Computed values

r2SCAN+rVV10 run on tetragonal KNa(BH₄)₂ [P4̄m2, #115] finished: energy of formation = -0.39 eV per atom
r²SCAN run on orthorhombic RbNaTa₂O₆ [Amm2, #38], nonmagnetic calculation finished: volume = 12.7 Å³ per atom
r2SCAN+rVV10 run on KLiGa2Sb2 [P3m1] finished: volume = 26.6 Å³ per atom
at 1064 nm, r2SCAN carried to HSE06's gap by Miller's rule run on monoclinic RbK₂(TeO₃)F [Cm, #8], wavelength: 1064 finished: phase-matched effective d at 1064 nm in the best direction = 0.99 pm/V, phase-matched d²/n³ at 1064 nm = 0.248 pm²/V², powder's d at 1064 nm = 0.88 pm/V, largest d for like polarisations at 1064 nm = 1.45 pm/V
r²SCAN run on RbAc2CuTeSe3 [R3m] finished: density = 6.01 g/cm³, energy above competing phases = 78 meV/atom, cohesive energy = 4.39 eV/atom
HSE06 run on MgSbO(BO3) [Pnma] finished: calculated least direct gap = 4.76 eV, calculated band gap with spin-orbit coupling = 4.63 eV
r2SCAN with independent particles and HSE06's gap, where absorption reaches 1 per μm run on rhombohedral LiBe₂AlC₂ [R3m, #160] (remark: by direct transitions alone, 1.94 eV above the indirect gap) finished: photon energy at which absorption reaches 1 per μm = 3.24 eV
r2SCAN+rVV10 run on NaSbSe2 [Cc] finished: density = 4.62 g/cm³, cohesive energy = 3.07 eV/atom [experimental value: NaSbSe2 (β, NaCl type, high-temperature modification, Fm-3m): density 4.68 g/cm³ (directly measured, not X-ray density)]
a calculation of effective masses (r2SCAN on HSE06's structure, without spin-orbit coupling) run on rhombohedral Cd₂ZnTeO₆ [R3, #146] finished: hole mass in the lightest direction = 4.02 mₑ, hole mass in the heaviest direction = 8.71 mₑ, holes' distance to the next band at their edge = 0.10 eV, electrons' least distance to the next band, among the states near their edge = 4.19 eV, holes' least distance to the next band, among the states near their edge = 0.00 eV
r²SCAN run on cubic ordered Ba₀.₈₇₅Sr₀.₁₂₅ [Im3̄m, #229] finished: energy of formation = 0.00 eV per atom
r2SCAN, for one domain at 0 K run on hexagonal calcium carbonate (CaCO₃) [P6₃22, #182] finished: size of the longitudinal piezoelectric coefficient d along c = 0.0 pC/N
r²SCAN run on orthorhombic AuSiAs [Cmc2₁, #36] finished: density = 7.18 g/cm³, cohesive energy = 3.70 eV/atom, states at Fermi level = 0.023 per eV per atom
r²SCAN run on monoclinic LiCaFeAs₂ [P2₁/c, #14] finished: energy of formation = -0.81 eV per atom
r²SCAN run on cubic FeCoAlSi [F4̄3m, #216] finished: volume = 10.7 Å³ per atom
the Bethe-Salpeter equation (on r2SCAN's bands) run on trigonal Sn₂(BO₃)Cl [P321, #150] finished: binding energy of the lowest singlet exciton by the Bethe-Salpeter equation = 0.455 eV, height of the first bright exciton above the lowest singlet = 0.000 meV, total oscillator strength of the first bright exciton = 5.12 per nm³, best-polarised oscillator strength of the first bright exciton = 7.7 per nm³, height of the lowest singlet exciton above the lowest triplet = 403.2 meV
r²SCAN run on rhombohedral ordered Ga₀.₅Al₀.₅H₃ [R3̄, #148] finished: highest vibration at Γ, without the longitudinal shift = 1980 cm⁻¹, frequency of the strongest Raman line = 772 cm⁻¹, scattering efficiency of the strongest Raman line above 50 cm⁻¹ = 1968.7 10⁻⁹ per cm and steradian, scattering efficiency of all the Raman lines above 50 cm⁻¹, longitudinal ones aside = 2907.6 10⁻⁹ per cm and steradian, share of the strongest Raman line in the area of all above 50 cm⁻¹, longitudinal ones aside = 68 %